Simulation summary

## Mn₄Si₃SnSr₂ [Amm2]
r²SCAN results
electronic density of states near the Fermi level (within about 0.2 eV): 0.480 states/eV per atom
degree of spin polarisation around E_F: -30.43 %
highest spin moment of any atom: 2.471 Bohr magnetons

## NaCl-type tin antimonide
r²SCAN results
electronic density of states near the Fermi level (within about 0.2 eV): 0.389 states/eV per atom
mean carrier speed at the Fermi energy: 14.43 10⁵ m/s
polycrystalline shear modulus in the Voigt-Reuss-Hill approximation: 30.36 GPa
Young's modulus E in the Hill approximation: 77.48 GPa
ν (Hill average): 0.276
polycrystalline longitudinal sound velocity: 3.772 km/s

## B2 VRu [Pm-3m], +1.2% uniaxial strain along [111]
HSE06 results
electronic density of states near the Fermi level (within about 0.2 eV): 1.192 states/eV per atom
mean carrier speed at the Fermi energy: 3.993 10⁵ m/s
ΔE vs. the undeformed cell: 0.330 meV per atom
uniaxial stress (tension positive): 1.776 GPa

## Ge₂HfIr₂Ni [P4̄m2]
PBEsol results
electronic density of states near the Fermi level (within about 0.2 eV): 0.708 states/eV per atom

## LaRuPbSi [P21/m], +2% uniaxial strain along [010], other dimensions held
mTASK results
electronic density of states near the Fermi level (within about 0.2 eV): 0.328 states/eV per atom

## Nb₅Pd [Cmmm]
optPBE-vdW results
electronic density of states near the Fermi level (within about 0.2 eV): 0.887 states/eV per atom

## PtCu4In [P-6m2]
PBEsol results
electronic density of states near the Fermi level (within about 0.2 eV): 0.374 states/eV per atom

## InPt₂ [P6₃/mmc], under 15 GPa
r2SCAN+SOC results
electronic density of states near the Fermi level (within about 0.2 eV): 0.270 states/eV per atom

## Cr₄TaTi [F4̄3m]
PBEsol results
electronic density of states near the Fermi level (within about 0.2 eV): 0.636 states/eV per atom

## terbium(III) oxide [P3̄m1], (0001) in-plane biaxial strain of +2%
PBEsol+SOC results
electronic density of states near the Fermi level (within about 0.2 eV): 2.590 states/eV per atom
highest spin moment of any atom: 5.748 Bohr magnetons
maximum absolute local orbital moment: 1.668 Bohr magnetons

## AuCu₃Pd [C2/c], shear strain of +1.5% between the [010] and [100] directions
SG4 results
electronic density of states near the Fermi level (within about 0.2 eV): 0.314 states/eV per atom

## iridium tetrafluoride [Fdd2], (100) in-plane biaxial strain of +1%
PBEsol results
electronic density of states near the Fermi level (within about 0.2 eV): 0.702 states/eV per atom
degree of spin polarisation around E_F: -89.98 %
highest spin moment of any atom: 0.657 Bohr magnetons
ΔE vs. the undeformed cell: 0.045 meV per atom
average in-plane stress (σ_xx + σ_yy)/2 (tensile > 0): 0.498 GPa

## MoPbSe₃Te [Pm]
r2SCAN+rVV10 results
electronic density of states near the Fermi level (within about 0.2 eV): 0.593 states/eV per atom

## B₃Co₂ [P6₃/mmc]
MS-B86bl results
electronic density of states near the Fermi level (within about 0.2 eV): 0.473 states/eV per atom

## Ga₂Hg₂Sr [P4/nmm]
LDA results
electronic density of states near the Fermi level (within about 0.2 eV): 0.374 states/eV per atom

## Al₅Rh₄Ti [P4/mmm]
mTASK results
electronic density of states near the Fermi level (within about 0.2 eV): 0.275 states/eV per atom

## CrRb₃Te₄ [I4̄3m]
PBEsol results
electronic density of states near the Fermi level (within about 0.2 eV): 0.522 states/eV per atom
degree of spin polarisation around E_F: 99.80 %
highest spin moment of any atom: 1.409 Bohr magnetons

## NiAl [P213]
PBEsol results
electronic density of states near the Fermi level (within about 0.2 eV): 0.355 states/eV per atom
total energy with respect to the CsCl structure type: 31.98 meV per atom

## rhombohedral bismuth, (101̄0) in-plane biaxial strain of -2%
WC results
electronic density of states near the Fermi level (within about 0.2 eV): 0.115 states/eV per atom

## Rb2PdPtO4 [Amm2], -2.4% biaxial strain in the (100) plane
LDA results
electronic density of states near the Fermi level (within about 0.2 eV): 0.684 states/eV per atom
ΔE vs. the undeformed cell: 5.880 meV per atom
average in-plane stress (σ_xx + σ_yy)/2 (tensile > 0): -2.030 GPa

## Sn₂Te₃ [R3̄m]
r2SCAN+rVV10 results
remark: doubtful: it relaxed to a cell whose proportions differ from the given one's by over 8%
electronic density of states near the Fermi level (within about 0.2 eV): 0.185 states/eV per atom

## Mg3La4Sn [R-3m]
MS-PBEl results
electronic density of states near the Fermi level (within about 0.2 eV): 0.969 states/eV per atom

## Au₆TiY [Pmm2]
HSE06 results
electronic density of states near the Fermi level (within about 0.2 eV): 0.355 states/eV per atom

## TiNi5 [Cmmm], -1.5% biaxial strain in the (001) plane
PBEsol results
electronic density of states near the Fermi level (within about 0.2 eV): 0.992 states/eV per atom
ΔE vs. the undeformed cell: 4.217 meV per atom
average in-plane stress (σ_xx + σ_yy)/2 (tensile > 0): -4.311 GPa